Calculated properties

Q: What does DFT (r2SCAN) give for CuHfZr (space group P4/mmm)?
A: The DOS at the Fermi level (SOC included) is 0.48 per eV per atom and the SOC-corrected cohesive energy is 5.31 eV per atom.

Task: estimate the DFT (r2SCAN) result for MoPt6Rh (space group C2/m).
Answer: cell volume per atom 15.0 Å³/atom

Task: estimate the DFT (r2SCAN) result for Sc5Y2 (space group C2/m).
Answer: Bader partial charge averaged over Y sites 0.40 e and Bader partial charge averaged over Sc sites -0.14 e

Task: estimate the DFT (r2SCAN) result for the 193Ir Mössbauer parameters of Ir8SrY3 (space group R3m).
Answer: site-averaged isomer shift δIS (rel. to Ir metal) 1.09 mm/s

Q: What does DFT (r2SCAN) give for HfNbSi2 (space group Pmc2_1)?
A: The CIE L* is 76, the colour parameter a* is 1, the b* is 3 and the CIELAB chroma C* is 3.

Q: What does r2SCAN+rVV10 give for C5H10CuO6 (space group P21)?
A: The Pugh ratio (K/G) is 2.18, the longitudinal sound velocity vL is 4.47 km s⁻¹, the transverse sound velocity is 2.39 km s⁻¹, the vm is 2.67 km s⁻¹, the Debye temperature θD is 394 K and the κL,min is 1.3 W/m·K.

Task: estimate the DFT (r2SCAN) result for NiPdS2 (space group P-4m2).
Answer: elastic modulus c11 173 GPa, elastic modulus c12 39.2 GPa, elastic modulus c13 95.8 GPa, elastic modulus c33 263 GPa, elastic modulus c44 9.7 GPa and elastic modulus c66 8.7 GPa

Task: estimate the DFT (r2SCAN) result for orthorhombic cobalt diselenide.
Answer: on-site magnetic moment m_Co 1.12 μ_B and on-site magnetic moment m_Se -0.04 μ_B